Zn2HgMgSe4 (space group I-42m); r²SCAN, of the electrons alone, at long wavelengths; refractive index (RI) 2.549; double refraction 0.012
GdLiO2 (space group Pnma); HSE06, on the structure from r²SCAN, of the electrons alone, at long wavelengths; refractive index (RI) 1.875; double refraction 0.112
NiWO4 (space group P2/c); HSE06, on the structure from r²SCAN+U, of the electrons alone, at long wavelengths; refractive index (RI) 2.223; double refraction 0.129
ScBi3O6 (space group R-3); HSE06, of the electrons alone, at long wavelengths; refractive index (RI) 2.220; double refraction 0.075